Calculated properties

Within HSE06 ΔSCF on r²SCAN+rVV10 geometries, a C atom (bonded to 2 H and 2 C; C-C 1.51 to 1.52 Å) of intact adsorbed (benzene)(1,3-cyclohexadiene)ruthenium on dried a-SiO2 with strained, exposed Si atoms and 1.4 free OH groups per nm² (θ = 0.69 nm⁻²) (remark: not checked against measurements; one small patch, and a learned potential made the glass; the surface is metastable, as it has a lower form) is found to have a core-level C 1s binding-energy shift (relative to C bonded to 2 H and 2 C in gaseous Ru(C6H6)(chd)) of 1.68 eV.
hydrogen interstitial (H_i) in amorphous In-Si oxide with In:Si = 5:1 (model 2 (155 atoms/cell)) was studied in DD-PBE0 + transition-state theory with r²SCAN prefactors (remark: a learned potential made the glass; the activation energy is too high, to judge by measurements on In-Ga-Zn oxides), where its log10 of the defect diffusivity in cm²/s, charge +1, 100 °C equals -18.9, its log10 of the defect diffusivity in cm²/s, charge +1, 200 °C equals -15.2, its log10 of the defect diffusivity in cm²/s, charge +1, 300 °C equals -12.7 and its log10 of the defect diffusivity in cm²/s, charge +1, 400 °C equals -11.1.
An In atom (bonded to 6 O at 2.11 to 2.24 Å) in amorphous In-Ga-Zn oxide (In:Ga:Zn = 2:1:3) (defect-free, quenched sample 3) was studied in LAK on r²SCAN geometries (remark: such values missed their lab check, which had only other elements; a learned potential made the glass), where its ¹¹⁵In NMR quadrupolar coupling parameter C_Q equals -171 MHz.
Within LAK on r²SCAN geometries, an O atom (bonded to 3 In at 2.01 to 2.05 Å) in amorphous In-Ga oxide (In:Ga = 3:1) (defect-free, quenched sample 5) (remark: such values missed their lab check; a learned potential made the glass) is found to have an electric quadrupole coupling constant C_Q of the O-17 nucleus of 4.56 MHz.
Within rev-vdW-DF2, the reaction MoCl4* → MoCl3* + Cl* on Mo(321) precovered with 7.2 CH3 per nm² (1.11 nm² cell) (remark: this method missed its lab check on clean surfaces' barriers; the layer rearranges into a higher form than its reference, and a lower one may exist; an adsorbed state may be short-lived; the saddle has no imaginary mode on a rigid slab; the search may have missed a lower arrangement of the layer) is found to have an Ea from the adsorbed reactant of 0.33 eV.
An O atom (bonded to 2 Hf at 2.05 to 2.14 Å and 1 Ti at 2.06 Å; 2.8 Å from the defect's centre; 2.1 Å into the amorphous HfO2 from the electrode's outer plane) at an N vacancy (in the electrode's outer plane against the amorphous HfO2) in a stack of amorphous HfO2/amorphous SiO2 stack sandwiched between TiN(001) electrodes with 1.7 additional oxygen atoms/nm² was studied in LAK ΔSCF on r²SCAN geometries (remark: atoms' shifts narrowly missed their lab check; one small model of the interface; the stack has a lower, rebuilt form; the shift's zero is unsure by a few tenths of an eV), where its ΔEB(O 1s) relative to the mean EB 3 to 5.5 Å from the metal in amorphous HfO2 without the defect equals -0.71 eV.
Si3H8(ads) → SiH3SiHSiH3(ads) + H(ads) on Mo3Si(110) (Si termination, Br precoverage 7.4 nm⁻²) (surface cell area 1.35 nm²) was studied in optB88-vdW//rev-vdW-DF2 (remark: the same calculation in rev-vdW-DF2 missed its lab check on clean surfaces' barriers; the layer rearranges into a higher form than its reference, and a lower one may exist; the saddle has no imaginary mode on a rigid slab), where its reverse reaction barrier with respect to separately adsorbed products equals 0.36 eV.
the gas-phase reaction Hf(tBu)(OMe)3 → Hf(OMe)3 + tBu was studied in a collision-limit estimate on ωB97M-V//PBE0-D3(BJ) (remark: not checked against measurements), where its log10 of the upper limit to the high-pressure-limit rate constant (s⁻¹) at 200 °C equals -9.8, its log10 of the upper limit to the high-pressure-limit rate constant (s⁻¹) at 300 °C equals -4.5 and its log10 of the upper limit to the high-pressure-limit rate constant (s⁻¹) at 400 °C equals -0.7.